Calculated properties

Formula, Symmetry, System, Functional, Result
In2AlGaN2As2, Pc, 2 + 2 superlattice, DFT (r2SCAN), mean distance from Ga to its nearest neighbour 1.959 Å; mean distance from Al to its nearest neighbour 1.865 Å
Ga₆N₃P₂As, Pm, -, DFT (r2SCAN), mean distance from Ga to its nearest neighbour 1.999 Å